{"formula": "single gas-phase pair of neutral Ca and Cd atoms", "case": "lowest potential curve found, separated-atom asymptote set to zero", "xc": "scalar-relativistic r2SCAN", "remark": "not checked against measurements", "interatomic potential at 0.25 Å [eV]": 9945.9, "interatomic potential at 0.3 Å [eV]": 6605.0, "interatomic potential at 0.35 Å [eV]": 4446.2, "interatomic potential at 0.4 Å [eV]": 3117.9, "interatomic potential at 0.45 Å [eV]": 2259.0, "interatomic potential at 0.5 Å [eV]": 1680.4}